Formula & System & Theory & Remark & Maximum ALD window temperature in a 50–400 °C scan [°C] \\
\hline
thermal ALD of Mo on Mo(111) from MoH2Cp2, then O2 & doses: 10 Pa for 2 s then 100 Pa for 10 s, with 5 s purges & a mean-field microkinetic model on rev-vdW-DF2 (worse than guessing on published processes) & this model missed its lab check; the growth of metal is probably false, as such processes give oxides; the precursor already loosens a ligand as it lands; the model has no sink for the precursor's carbon, so any that stays limits growth; no sign that the precursor is stable; saturation is unsure, as dense layers rebuild the surface; rests on which adsorbates are assumed to crowd each other; the precursor may go on decomposing, so the real window may end far lower; the film may be impure & 400 \\
thermal ALD of Ni on Ni(111) from Ni(Me-amd)2, then O2 & doses: 10 Pa for 2 s then 100 Pa for 10 s, with 5 s purges, Me-amd: N,N'-dimethylacetamidinate & a mean-field microkinetic model on r²SCAN+rVV10//rev-vdW-DF2 (worse than guessing on published processes) & this model missed its lab check; the growth of metal is probably false, as such processes give oxides; the model has no sink for the precursor's carbon, so any that stays limits growth; no sign that the precursor is stable; saturation is unsure, as dense layers rebuild the surface & 400 \\
thermal ALD of CoSi2 on Si-terminated CoSi2(111) from Co2(CO)8, then SiH4 & doses: 10 Pa for 2 s then 100 Pa for 10 s, with 5 s purges & a mean-field microkinetic model on RPBE//rev-vdW-DF2 (worse than guessing on published processes) & this model missed its lab check; growth from the precursor alone may be false; the model has no sink for the precursor's carbon, so any that stays limits growth; no sign that the precursor is stable & 275 \\
Ru thermal ALD on Ru(10$\bar{1}$5) with Ru(cymene)(chd) as precursor and O$_2$ as co-reactant & doses: 10 Pa for 2 s then 100 Pa for 10 s, with 5 s purges, chd: 1,3-cyclohexadiene, cymene: p-cymene & a mean-field microkinetic model on rev-vdW-DF2 (worse than guessing on published processes) & this model missed its lab check; every site acts as a step edge in the model; the precursor already loosens a ligand as it lands; the model has no sink for the precursor's carbon, so any that stays limits growth; no sign that the precursor is stable; saturation is unsure, as dense layers rebuild the surface; rests on which adsorbates are assumed to crowd each other; the precursor may go on decomposing, so the real window may end far lower & 350 \\